Formula & Case & Method & Remark & Result \\
\hline
cleavage of free TaF2Cl2⁺ into TaF2Cl and Cl with the charge retained on the Cl fragment & - & ωB97M-V//ωB97X-D3(BJ) & not checked against measurements & E_diss at 0 K 9.71 eV \\
reactant complex (RC) of the oxidative addition Ni(CO)3(g) + SiH2Cl2(g) → Ni(SiH2Cl)Cl(CO)3(g) & multiplicity: singlet & PW6B95-D3(BJ)//ωB97X-D3(BJ) & not checked against measurements & enthalpy change from the free reactants at 298 K -16.9 kJ/mol \\
(2×1) Si(100) with Cl on every dimer atom, one each & etch step (*Ge)SiCl3 + Cl(g) → *Ge• + SiCl4(g) (Cl• breaking the last Si-Ge back bond, from the Si side; once the site has reacted with 2 Cl2; Ge in place of two of the site's Si neighbours), 1.18 nm² surface cell & transition-state theory on RPBE//r2SCAN+rVV10 & r2SCAN+rVV10 missed its lab check on barriers; includes the strain of a crowded layer; semilocal DFT tends to lower or remove radicals' barriers & log10 k (k in s⁻¹) at 25 °C, starting from the adsorbed state 6.0; log10 k (k in s⁻¹) at 250 °C, starting from the adsorbed state 8.8 \\
amorphous phase of In-Ga-Zn-O with 2:1:2 cation stoichiometry & In atom (bonded to 6 O; 3.86 Å from the defect) at an O vacancy holding one H (charge +1; as H on metal; the missing O was bonded to 3 In; nearest metals In at 2.1 Å, In at 2.1 Å, In at 2.6 Å, In at 3.3 Å and Zn at 3.5 Å) & HSE06 on r2SCAN geometries & such values missed their lab check, which had only other elements; a learned potential made the glass & quadrupole coupling constant C_Q of ¹¹⁵In -317 MHz \\